First-principles data

Hf2ZrSiC4 (P3m1), P3m1 order with 10% unlike pairs; DFT (r2SCAN); energy measured from that of the P3m1 ordering with an unlike-pair fraction of 20%: 0.751 meV atom⁻¹
Sb2O2Te (I4/mmm); HSE12 (remark: doubtful); calculated energy band gap: 0.26 eV
CaWMnP2 (I-4m2), uniaxial strain ∥ [100]: +1%; DFT (r2SCAN) (remark: doubtful); elastic strain energy: 0.354 meV atom⁻¹; σ (uniaxial, tension positive): 0.672 GPa
InGa2Al2P5 (I-4m2); DFT-PBEsol (remark: doubtful: it relaxed to a cell whose proportions differ from the given one's by over 8%); atomic volume: 21.2 Å³/atom
Cr4Ga (I4/m); OFR2; atomic volume: 11.5 Å³/atom
Cs4AsI (Imma); DFT (r2SCAN); atomic volume: 58.7 Å³/atom
Lu2InGa2N5 (I4mm); DFT-PBEsol (remark: doubtful: the gap is so narrow that the bands may be inverted); electron effective mass m*: 0.17 mₑ
Ag2HgSnS2Se2 (Amm2); DFT (r2SCAN) (remark: doubtful); extinction coefficient at 589 nm: 0.818
TiSHBr (R3m); rVV10; atomic volume: 16.1 Å³/atom
Li2Ge2Te3 (C2/m); PET-MAD-S 1.6 (machine-learned potential); VRH shear modulus G: 15.60 GPa; VRH-averaged elastic modulus E: 37.85 GPa; Poisson's ratio (Voigt–Reuss–Hill average): 0.213; longitudinal sound velocity v_l (polycrystalline): 3.099 km s⁻¹; polycrystalline transverse sound velocity: 1.872 km s⁻¹; Debye temperature from elastic constants: 200.8 K
TlCaSbCl6 (P312), constrained to the CsCaSbCl6 lattice; hybrid DFT (HSE06); calculated min. direct gap: 4.190 eV; hole eff. mass (directional harmonic avg.): 2.408 mₑ
double perovskite La2FeCoO6 (R-3); SCAN; net spin moment: 0.50 μB/atom
Zr4WN5 (R-3m); MS2 (remark: doubtful: it includes the strain energy of another functional's geometry); formation energy: -1.46 eV/atom
U2BiN2 (I4/mmm); DFT (r2SCAN); net spin moment: 0.64 μB/atom
Nb2Pt2S7Te (Pm); r2SCAN+D3(BJ); formation energy: -0.73 eV/atom
Mo4Se3Te5 (Cm); r2SCAN+rVV10; formation energy: -0.46 eV/atom